First-principles data

According to DFT-r2SCAN, ordered Ga₀.₂Al₀.₈N in I-4 (remark: doubtful) has a harmonic mean of the directional hole effective masses of 0.643 m0.

According to MN15-L, CaSn2S3 in I4/mmm (remark: doubtful: the gap is so narrow that the bands may be inverted) has a harmonic mean of the directional hole effective masses of 0.081 m0.

According to DFT (LDA), ZnBeTe₂ in I-42d has a harmonic mean of the directional hole effective masses of 0.253 m0.

According to DFT-r2SCAN, In₂LiSbS₂ in I-4m2 (remark: doubtful) has a harmonic mean of the directional hole effective masses of 0.193 m0.